We ran r²SCAN+SOC on LaMn₂NP (space group Cmcm, orthorhombic) and found that its magnetic anisotropy constant is 0.28 MJ/m³ and its magnetic anisotropy energy is 0.067 meV per magnetic atom.
We ran r²SCAN+SOC on MgMn₄O₈ (space group R3̄m, rhombohedral) and found that its magnetic anisotropy constant is 0.12 MJ/m³, its magnetic anisotropy energy is 0.028 meV per magnetic atom and its spin magnetisation is 0.31 T.